According to r2SCAN meta-GGA, Sc2O3 (space group No. 167) (partner: Ag(111)) has a work of adhesion W_ad on Ag(111) (r2SCAN) of 0.56 J/m2, a ratio of work of adhesion to work of cohesion for the interface with Ag(111) (DFT-r2SCAN) of 0.31 and a specific interfacial energy in contact with silver (111) using the r2SCAN functional of 1.69 J/m2.
According to r2SCAN meta-GGA, Ca2BeN2 (space group No. 139) (partner: Ag(111), face: (0 0 1)) has a work of adhesion W_ad on Ag(111) (r2SCAN) of 0.55 J/m2, a ratio of work of adhesion to work of cohesion for the interface with Ag(111) (DFT-r2SCAN) of 0.30 and a specific interfacial energy in contact with silver (111) using the r2SCAN functional of 1.31 J/m2.